Simulation summary

reaction Ti(N(CH3)2)2Cl2* → Ti(CH3NCH2)(N(CH3)2)Cl2* + H* on Al-terminated Al3Ti(110) precovered with 2.9 CH3CH(CH2)CH3 per nm², surface cell area 1.4 nm² | RPBE//rev-vdW-DF2 (remark: the layer rearranges into a higher form than its reference, and a lower one may exist; the search may have missed a lower arrangement of the layer) | energy of the transition state relative to the gas-phase reactant: 3.80 eV | energy of the transition state less that on the clean surface, both relative to the gas: 2.26 eV
decomposition of AlH(CH3)2* to AlH(CH3)* + CH3* on Cp-covered Al/Ni-terminated NiAl(110) at 3.7 Cp/nm², surface cell area 1.64 nm² | r²SCAN+rVV10//rev-vdW-DF2 (remark: this method puts whole depositions too far uphill; the layer rearranges into a higher form than its reference, and a lower one may exist) | reaction energy (each species adsorbed separately): 0.30 eV
amorphous In-Ga oxide (In:Ga = 2:1), O atom (neighbours Ga at 1.84 Å (which has 4 O), In at 2.14 Å (6 O), In at 2.15 Å (5 O)), defect-free, quenched sample 3, 1 eV broadening, energy scale calibrated to ZnO's measured peak | LAK with a full core hole on r²SCAN geometries (remark: such values missed their lab check; a learned potential made the glass) | onset of the O K-edge absorption (where the cross-section reaches 0.25 Mb): 532.08 eV | centroid of the O K-edge absorption (over 528 to 548 eV): 538.23 eV | peak energy of the O K-edge absorption (1st of 2 peaks): 534.3 eV | peak energy of the O K-edge absorption (2nd of 2 peaks): 536.6 eV
gaseous NCl, name: nitrogen monochloride | G0W0@ωB97X-D3(BJ)//ωB97X-D3(BJ) (remark: not checked against measurements) | binding energy of occupied level 7 (counted from the highest, with levels of like energy grouped): 23.2 eV | binding energy of occupied level 8 (counted from the highest, with levels of like energy grouped): 29.4 eV | binding energy of occupied level 9 (counted from the highest, with levels of like energy grouped): 30.5 eV